intermediate in the aqueous oxidation of the Si-C bond of Si(OH)F2-CH3 (a cluster model of a low-k organosilicate) by H2SO5, 3 further explicit waters, etchant at 1 mol/L, its parts already together, multistep oxidation; at this point: adduct
functional: ωB97M-V/SMD//B3LYP-D4
Si-C Wiberg bond order (bond to the leaving group): 0.79
IAO-derived charge of the silicon center: 1.90 e
IAO charge on the leaving C: -0.93 e